Calculated properties

When Ge1 N4 Si2 (R3m, no. 160) (+2.4% (11-20) biaxial strain) is calculated with LDA (remark: doubtful), the energy relative to the unstrained cell is 21.09 meV/atom.
We ran PBEsol on ordered Zr0.5Ti0.5O2 (Cmmm, no. 65) (-1.6% (100) biaxial strain) and found that its energy relative to the unstrained cell is 10.55 meV/atom and its mean in-plane stress, positive in tension is -9.070 GPa.
We ran EAM (force field) on Co2PtCu4 intermetallic (R3m, no. 160) (-3.6% (0001) biaxial strain) and found that its energy relative to the unstrained cell is 32.34 meV/atom and its mean in-plane stress, positive in tension is -13.22 GPa.
When rock-salt InN (Fm-3m) (+0.75% biaxial strain in the (001) plane) is calculated with PBEsol, the energy relative to the unstrained cell is 1.177 meV/atom and the mean in-plane stress, positive in tension is 2.139 GPa.
We ran PBEsol on ordered Sn0.5Ge1.5SiN4 (Pm, no. 6) (applied [001]–[010] shear of +6.75%) and found that its energy relative to the unstrained cell is 11.53 meV/atom and its shear stress is 4.432 GPa.
When MgAl3 intermetallic (Cmmm, no. 65) (+3% (001) biaxial strain, out-of-plane dimension fixed) is calculated with PBE (remark: doubtful), the energy relative to the unstrained cell is 13.93 meV/atom.
When SnSi3 (Fmm2) (+1.5% biaxial strain in the (010) plane) is calculated with GFN1-xTB (tight binding), the energy relative to the unstrained cell is 3.816 meV/atom and the mean in-plane stress, positive in tension is 1.594 GPa.
We ran PBEsol on Rb2Zn3GeAs4 (C222) (-1% biaxial strain in the (001) plane) and found that its energy relative to the unstrained cell is 0.847 meV/atom and its mean in-plane stress, positive in tension is -0.489 GPa.
When PdNi intermetallic (R-3m, no. 166) (+1.5% (0001) biaxial strain, out-of-plane dimension fixed) is calculated with CHGNet 0.3.0 (machine-learned potential), the energy relative to the unstrained cell is 6.890 meV/atom and the mean in-plane stress, positive in tension is 5.047 GPa.
When Ge7 Si4 Sn3 (R3m, no. 160) (+1.6% (0001) biaxial strain) is calculated with PET-MAD-S 1.6 (machine-learned potential), the energy relative to the unstrained cell is 5.187 meV/atom and the mean in-plane stress, positive in tension is 2.094 GPa.
When ordered BeIr2Ga0.5Al0.5 (R-3m, no. 166) (-0.8% (0001) biaxial strain) is calculated with PET-OMat-S (machine-learned potential), the energy relative to the unstrained cell is 1.913 meV/atom and the mean in-plane stress, positive in tension is -3.070 GPa.
We ran PET-OMat-S (machine-learned potential) on Co1 Cu4 Ir1 Mo1 W1 (Amm2, no. 38) (-0.5% (001) biaxial strain) and found that its energy relative to the unstrained cell is 0.517 meV/atom and its mean in-plane stress, positive in tension is -1.303 GPa.
When Fe5Co3 (Cmmm) (+1.5% biaxial strain in the (001) plane, other dimensions held) is calculated with SevenNet-0 (machine-learned potential) (remark: doubtful: it relaxed to a cell whose proportions differ from the given one's by over 8%), the energy relative to the unstrained cell is 4.395 meV/atom and the mean in-plane stress, positive in tension is 4.411 GPa.
We ran PET-MAD-S 1.6+D3(BJ) (machine-learned potential) on HfZr2S6 (hafnium zirconium sulfide) (P-3m1, no. 164) (applied [1-100]–[11-20] shear of +0.75%) and found that its energy relative to the unstrained cell is 0.210 meV/atom and its shear stress is 0.414 GPa.
We ran PBEsol on V2H (vanadium hydride) (I41/amd, no. 141) (-3% (001) biaxial strain) (remark: doubtful) and found that its energy relative to the unstrained cell is 23.64 meV/atom.
We ran PET-MAD-S 1.6 (machine-learned potential) on Cl2 Cs2 F4 Si1 (I4/mmm, no. 139) (-1% (110) biaxial strain) and found that its energy relative to the unstrained cell is 0.280 meV/atom and its mean in-plane stress, positive in tension is -0.192 GPa.
When ordered Si0.5Ge0.5 (Pmma, no. 51) (-1% (010) biaxial strain) is calculated with PBE, the energy relative to the unstrained cell is 2.425 meV/atom and the mean in-plane stress, positive in tension is -1.779 GPa.
When Ge1 O2 Pd1 (R-3m, no. 166) (-1.2% (0001) biaxial strain) is calculated with MACE-MPA-0 (machine-learned potential), the energy relative to the unstrained cell is 1.696 meV/atom and the mean in-plane stress, positive in tension is -1.842 GPa.
We ran rigid-ion Morse (force field) on Ge1 O4 Ti1 (P21/c, no. 14) (-1.5% [100] uniaxial strain) and found that its energy relative to the unstrained cell is 2.410 meV/atom and its uniaxial stress, positive in tension is -5.236 GPa.
We ran PBE on Ca2ScVO6 (calcium scandium vanadium oxide) (I4/m, no. 87) (-2% (001) biaxial strain) and found that its energy relative to the unstrained cell is 8.299 meV/atom and its mean in-plane stress, positive in tension is -5.709 GPa.
When Pd2TeSe3 (P21) (-2.25% biaxial strain in the (010) plane, other dimensions held) is calculated with MACE-MPA-0 (machine-learned potential), the energy relative to the unstrained cell is 10.64 meV/atom and the mean in-plane stress, positive in tension is -3.852 GPa.
We ran PBEsol on InGaSb2 (Cm) (-2.4% biaxial strain in the (100) plane) and found that its energy relative to the unstrained cell is 12.19 meV/atom and its mean in-plane stress, positive in tension is -2.631 GPa.
We ran PET-OMAD-S (machine-learned potential) on ordered Si0.5Sn0.5 (Cm, no. 8) (+1.5% (001) biaxial strain, out-of-plane dimension fixed) and found that its energy relative to the unstrained cell is 4.756 meV/atom and its mean in-plane stress, positive in tension is 1.855 GPa.
When WTiO4 (tungsten titanium oxide) (Cmmm, no. 65) (+2% [010] uniaxial strain) is calculated with PET-MAD-S 1.6 (machine-learned potential), the energy relative to the unstrained cell is 5.627 meV/atom and the uniaxial stress, positive in tension is 8.220 GPa.